| crystal | symmetry | case | method | remark | result |
|---|---|---|---|---|---|
| Ba2GaNbO6 | Fm-3m | +3% biaxial strain in the (111) plane | optB88-vdW | - | volume 14.2 Å³ per atom |
| monoclinic Ba₃SrGe₂Se₈ | Pm, no. 6 | - | hybrid DFT (HSE06) | doubtful: it includes the strain energy of another functional's geometry | energy of mixing from Ba2GeSe4 and Sr2GeSe4 in the P21/m structure -3.487 meV/atom |
| hexagonal NbCuAg | P6₃/mmc, no. 194 | - | RPA@r2SCAN | - | formation energy 0.14 eV per atom |
| tetragonal La₂TiNbGe₂ | P-4m2, no. 115 | - | hybrid DFT (HSE06) | - | lowest optical phonon at the zone centre (negative if imaginary) 82.20 cm⁻¹ |